Calculated properties

Cu(111) (clean surface), inhibitor layer of tris(dimethylamino)(methyl)silane (bound by SiMe(NMe2)3 → SiC7H20N3* + ½ H2), surface cell area 1.48 nm² by RPBE//r2SCAN+rVV10 (remark: r2SCAN+rVV10 missed its lab check on layers' densities and losses; the full layer is unfavourable at 200 °C and 100 Pa; this layer may not form) => reaction energy per added molecule from 1.3 to 2 per nm² 2.29 eV, reaction energy per added molecule from 2 to 2.7 per nm² 3.73 eV